DFT results

formula & space group & theory & remark & electron effective mass m* [m_0] \\
\hline
monoclinic CaPb₂SnTe₂S₂ & P2/m, no. 10 & DFT-r2SCAN & doubtful: the gap is so narrow that the bands may be inverted & 0.19 \\